Calculated properties

the reaction Al(CH3)2* + NiCl2* → Al(CH3)2Cl* + NiCl* on Al/Ni-terminated NiAl(110) by r²SCAN+rVV10//rev-vdW-DF2 (remark: this method puts whole depositions too far uphill) -> energy change of the surface reaction, each species adsorbed on its own 0.06 eV
reaction Ir(C2H4)2(acac)(g) + 3 (CH3)2NNH2(g) → Ir(s) + 3 CH3NCH2(g) + 2 C2H4(g) + 3 HCN(g) + 2 CO(g) + 13/2 H2(g), acac: acetylacetonate by r²SCAN+rVV10//rev-vdW-DF2 (remark: this method missed its lab check, putting depositions too far uphill) -> ΔE_elec of reaction 9.72 eV, free energy of reaction, ΔG_r, at 200 °C and a partial pressure of 1 bar for each gas -1.02 eV, free energy of reaction, ΔG_r, at 300 °C and a partial pressure of 1 bar for each gas -2.83 eV, free energy of reaction, ΔG_r, at 400 °C and a partial pressure of 1 bar for each gas -4.66 eV
Rh(C2H4)(PF3)2* fragmentation step giving Rh(PF3)2* + C2H4* on an Rh(111) slab by harmonic transition-state theory on optB88-vdW//rev-vdW-DF2 (remark: the same calculation in rev-vdW-DF2 missed its lab check on barriers) -> log10 k_f(200 °C) in s⁻¹ 8.5, log10 k_f(300 °C) in s⁻¹ 9.4, log10 k_f(400 °C) in s⁻¹ 10.0, base-10 logarithm of the per-site reverse rate constant in s⁻¹ at 300 °C and unit coverages 8.1
diamond cubic Si (Fd-3m), Zn on Si's site next to interstitial O, charge -1, spin 1/2, about Cs symmetry, nucleus: Si with 4 Si at 2.32 to 2.37 Å, 2.32 Å from the atom with the most spin, mean of 2 alike by PBEsol on HSE06 geometries (remark: the isotropic part lacks core polarization) -> Si-29 contact hyperfine constant -20.0 MHz, ²⁹Si anisotropic hyperfine parameter b (with A∥ = a + 2b) -2.45 MHz
bare (111) face of copper, MoCl5 adsorbed on a full inhibitor layer of ethanol (bound by EtOH → C2H5O* + ½ H2; 4.7 per nm²), 1.48 nm² surface unit cell by transition-state theory on r²SCAN+rVV10 (remark: not checked against measurements; the inhibitors move aside, over an unknown barrier; with estimated vibrations) -> k_B T² d ln k_des/dT for molecular desorption at 400 °C 3.22 eV, log10(A_des / s⁻¹) for molecular desorption at 400 °C 17.7, log10(k_des/s⁻¹) for molecular desorption at 250 °C -13.3, log10(k_des/s⁻¹) for molecular desorption at 400 °C -6.4, log10(k_des/s⁻¹) for molecular desorption at 550 °C -2.0
a-SiO2 with an OH site density of 4.1 sites/nm², inhibitor layer of CF3C2H4SH (bound by CF3C2H4SH + OH* → C3H4SF3* + H2O), 1.45 nm² surface unit cell by HSE06-D3(BJ)//r²SCAN+rVV10 (remark: r2SCAN+rVV10 missed its lab check on layers' densities and losses; one patch of a glass that a learned potential made; the full layer is unfavourable at 200 °C and 100 Pa; the slab has a lower form; this layer may not form) -> maximum coverage before sites run out or added molecules gain over 0.6 eV less than the first 3.4 molecules per nm²
monoclinic HfO2, O vacancy defect, charge +2, on the O site with 3 Hf at 2.04 to 2.14 Å, atom: O with 4 Hf at 2.08 to 2.40 Å, 2.1 Å from the defect by r²SCAN -> ground-state Bader charge of O -1.37 e, change in O Bader charge relative to the perfect crystal -0.02 e
β-Si3N4(0001) (F: 6.0 nm⁻², NH: 6.0 nm⁻²), etch step (*N)2(*NH)SiF + CH3F(g) → (*N)2SiF2 + *NH(CH3) (CH3F breaking the Si-N back bond (to *NH)), 1.50 nm² supercell by HSE06-D3(BJ)//r²SCAN+rVV10 with a ωB97M-V cluster correction (remark: not checked against measurements) -> E_ads of the reactant (negative if bound) -0.32 eV, product energy minus the sum of the isolated reactant energies 2.03 eV
reaction Mo(CH2CHCH2)Cp(CO)2* → MoCp(CO)2* + CH2CHCH2* on Mo(110) precovered with 4.6 H per nm², 1.75 nm² surface supercell by harmonic transition-state theory on RPBE//rev-vdW-DF2 (remark: a bond is so stretched that an adsorbate may be little more than its pieces; an adsorbed state may be short-lived; only an estimate, as no saddle converged; may be too fast, as any rise to the separated fragments isn't counted) -> log10 k_f(200 °C) in s⁻¹ 11.3, log10 k_f(300 °C) in s⁻¹ 11.5, log10 k_f(400 °C) in s⁻¹ 11.7
amorphous InGaZnO4 of low density (5.53 g/cm³), Zn atom (neighbours O at 2.01, 2.02, 2.03 and 2.47 Å; H at 1.71 Å; nearest metal Zn at 2.81 Å; 1.71 Å from the defect) at interstitial H (charge -1; as H on metal; nearest metals Zn at 1.7 Å, In at 1.9 Å, Zn at 2.9 Å, In at 2.9 Å and In at 3.4 Å) by HSE06 ΔSCF on r²SCAN geometries (remark: not checked against measurements; a learned potential made the glass; usually not the lowest form at this charge; without the cell's charged background, about 0.2 eV higher per unit of positive charge) -> ΔE_B(Zn 2p) with respect to the pristine-film Zn average 0.51 eV
clean RuAl(110), N atom (bonded to 2 C and Al, and to Ru of the surface; one of 2 alike) of intact adsorbed Al(NMe2)3, 1.00 nm⁻² coverage by PBEsol ΔSCF on r²SCAN+rVV10 geometries (remark: not checked against measurements) -> core-level N 1s binding-energy shift (relative to N bonded to 2 C and Al in gaseous Al(NMe2)3, after adding the adsorbate-free surface's work function) -0.03 eV
O vacancy near the (0001)-oriented 4H-SiC/Al2O3 interface, 5.9 Å from the Si-face 4H-SiC (0001) interface (interface 1) into the amorphous Al2O3, bonded to 3 Al by r²SCAN (remark: one site in one model; shallow levels aren't counted; includes a wider rearrangement of the stack; a lower structure may be missing) -> favored charge state with the Fermi energy at the 4H-SiC VBM 2 e, stable defect charge in the n-type limit (E_F = E_CBM) of 4H-SiC 0.00 e